Simulation summary

At the DFT (LDA) level, MoN in Amm2 (under -3% of biaxial strain in the (10-10) plane) shows an average DOS within approximately ±0.4 eV of the Fermi level of 0.512 states/eV per atom.
At the DFT-PBEsol level, tetragonal WSi2 in I4/mmm (under -3.6% of biaxial strain in the (001) plane) shows an average DOS within approximately ±0.4 eV of the Fermi level of 0.150 states/eV per atom.
According to DFT-r2SCAN, CaAg in P4/mmm, no. 123 has an average DOS within approximately ±0.4 eV of the Fermi level of 0.650 states/eV per atom.
According to DFT-r2SCAN, CuIr in P4/mmm has an average DOS within approximately ±0.4 eV of the Fermi level of 1.285 states/eV per atom.
At the DFT-r2SCAN level, an I-for-Se substitution in scandium monoselenide (ScSe) in I4/mmm, no. 139 (biaxial ε_∥ = -1.6% on (001), doping level 1/16) shows an average DOS within approximately ±0.4 eV of the Fermi level of 0.588 states/eV per atom.
According to DFT-r2SCAN, a neutral S vacancy defect in tricobalt tetrasulfide (Co₃S₄) in I4₁/amd, no. 141 (calculated in a cell of 28 atoms) (remark: doubtful) has an average DOS within approximately ±0.4 eV of the Fermi level of 0.514 states/eV per atom, a spin polarization near the Fermi level of -19.45 %, a total spin moment per cell of 6.636 Bohr magnetons and a maximum local spin moment of 1.848 Bohr magnetons.
At the DFT-PBE level, Sr₂SnSbP₂ in P4mm, no. 99 (remark: doubtful) shows an average DOS within approximately ±0.4 eV of the Fermi level of 0.272 states/eV per atom.
According to DFT-PBE, TiNb₂Co₉ in Cmmm, no. 65 has an average DOS within approximately ±0.4 eV of the Fermi level of 1.114 states/eV per atom, a spin polarization near the Fermi level of -30.96 % and a maximum local spin moment of 0.675 Bohr magnetons.
According to BLYP, a Se-for-Cl substitution (next to 1 Fe and 4 Li) in Li₄CuFeCl₈ in C2/m, no. 12 (doped with 12.5% selenium) (remark: doubtful) has an average DOS within approximately ±0.4 eV of the Fermi level of 0.316 states/eV per atom and a spin polarization near the Fermi level of -41.87 %.
According to DFT-PBEsol, a Ge-for-Si substitution (10-fold site) in Ti₃NiSi₄ in Pm, no. 6 (doped with 6.25% germanium) has an average DOS within approximately ±0.4 eV of the Fermi level of 0.515 states/eV per atom.
According to DFT-PBE, a N-for-O substitution in CsOs₂O₆ in I4₁/amd, no. 141 (on 1 of 24 sublattice sites) (remark: doubtful: the average over energy may be far from the value at the Fermi level itself, and can even change the other way) has an average DOS within approximately ±0.4 eV of the Fermi level of 0.533 states/eV per atom.
According to RPBE, a Ni-for-Si substitution (site 1 of 2) in ordered Ba₀.₅Sr₀.₅Si₂ in P3̄m1, no. 164 (on 1 of 16 sublattice sites) has an average DOS within approximately ±0.4 eV of the Fermi level of 0.373 states/eV per atom.
According to DFT-PBEsol, an Al-for-Si substitution (site 3 of 4) in TiPdNi₂Si₄ in Pm, no. 6 (doped with 6.25% aluminum) has an average DOS within approximately ±0.4 eV of the Fermi level of 0.571 states/eV per atom.
According to DFT-PBE, a neutral N vacancy defect in Mn₂NH in R3̄m, no. 166 (calculated in a cell of 28 atoms) has an average DOS within approximately ±0.4 eV of the Fermi level of 0.658 states/eV per atom, a spin polarization near the Fermi level of -5.47 %, a total spin moment per cell of 27.29 Bohr magnetons and a maximum local spin moment of 1.806 Bohr magnetons.
According to DFT-PBEsol, ordered Sn₀.₇₅Si₀.₂₅ in P4̄m2, no. 115 has an average DOS within approximately ±0.4 eV of the Fermi level of 0.438 states/eV per atom, a direction-averaged Drude plasma frequency of 8.730 eV, a basal-plane Drude plasma energy ħω_p of 8.940 eV, an unscreened plasma frequency along c of 8.295 eV, a direction-averaged resistivity scaling figure of merit (ρ_0λ) of 8.438 10⁻¹⁶ Ω m² and an ab-plane ρ × λ of 8.213 10⁻¹⁶ Ω m².
At the DFT-PBE level, Si substituting for In (site 3 of 3) in In5P3Bi2 in I-4m2 (10% Si) shows an average DOS within approximately ±0.4 eV of the Fermi level of 0.153 states/eV per atom.
At the LDA (VWN) level, TiAl₃O₆ in R3, no. 146 shows an average DOS within approximately ±0.4 eV of the Fermi level of 0.354 states/eV per atom, a spin polarization near the Fermi level of 95.60 % and a maximum local spin moment of 0.766 Bohr magnetons.
At the DFT-PBE level, a Pt-for-Cu substitution in NiCuAl₂ in P4/mmm, no. 123 (doped with 12.5% platinum) shows an average DOS within approximately ±0.4 eV of the Fermi level of 0.263 states/eV per atom.
At the DFT-PBEsol level, substitutional Ag in rhodium (Rh) in Fm3̄m, no. 225 (on 1 of 27 sublattice sites) shows an average DOS within approximately ±0.4 eV of the Fermi level of 1.404 states/eV per atom.
According to DFT-r2SCAN, O substituting for N (site 1 of 6) in TaW5N6 in P3m1 (16.7% O) has an average DOS within approximately ±0.4 eV of the Fermi level of 0.654 states/eV per atom.
At the PBE+D3(BJ) level, P substituting for Se in PtSSe in P21/m (12.5% P) (remark: doubtful: the average over energy may be far from the value at the Fermi level itself, and can even change the other way) shows an average DOS within approximately ±0.4 eV of the Fermi level of 0.192 states/eV per atom.
At the DFT-PBE level, a Ti-for-Hf substitution in ordered Hf₀.₅Zr₀.₅W₂ in F4̄3m, no. 216 (on 1 of 4 sublattice sites) shows an average DOS within approximately ±0.4 eV of the Fermi level of 0.490 states/eV per atom.
According to DFT-PBE, neutral Pt on the Fe site (next to 3 Fe, 6 Ni and 3 Pt) in FePtNi in Cm, no. 8 (calculated in a cell of 36 atoms) has an average DOS within approximately ±0.4 eV of the Fermi level of 0.983 states/eV per atom, a spin polarization near the Fermi level of -48.32 %, a total spin moment per cell of 44.7 Bohr magnetons and a maximum local spin moment of 2.984 Bohr magnetons.
According to DFT-r2SCAN, a sheet of PdNb2S6 has an average DOS within approximately ±0.4 eV of the Fermi level of 0.127 states/eV per atom.